Computed values

formula & space group & functional & remark & result \\
\hline
LiHfIrSi & F-43m & PBEsol & without LO-TO splitting & top optical phonon 424 cm-1 \\
TlNO3 & R3m & r2SCAN & doubtful: it relaxed to a cell whose proportions differ from the given one's by over 8% & mean electron mass 1.47 m_e \\
Bi₂In₂STe₅ & R3m & rVV10 & - & energy of formation -0.25 eV/atom \\
Ga₅AlP₄Bi₂ & Pmm2 & PET-OMat-S (machine-learned potential) & - & energy of formation -0.21 eV/atom \\
Bi₂TiO₅ & Cmc2₁ & r2SCAN & - & lowest optical phonon at the zone centre (negative if imaginary) 59.03 cm⁻¹ \\
CdPb₂Se₃ & P-3m1 & vdW-DF-C09 & - & volume 26.8 Å³/atom \\
Ca₂Rh & I4/mcm & LDA & - & volume 23.8 Å³/atom \\
Ba₂HgO₃ & R-3m & PBEsol & - & elastic constant C13 50.19 GPa; elastic constant C33 134.7 GPa; elastic constant C44 5.81 GPa; Poisson's ratio (Hill average) 0.404; longitudinal speed of sound in a polycrystal 3.502 km/s; transverse speed of sound in a polycrystal 1.409 km/s \\
HfAuAl & P-62m & optPBE-vdW & - & density of states within about 0.2 eV of the Fermi level 0.380 states/eV per atom; energy relative to the F-43m structure -35.80 meV/atom \\
MgAg₅ & P-62m & PBEsol & - & phonon-limited resistivity at 300 K 3.0 μΩ cm \\
HfTa₃Cr₈ & P-4m2 & PET-OMat-S (machine-learned potential) & - & energy of formation -0.13 eV/atom \\
Mg₃Mn₃Se₄Te₂ & P3m1 & PBEsol+SOC & not the ground state & largest spin moment on one atom 4.331 μB; largest orbital moment on one atom, in size 0.033 μB \\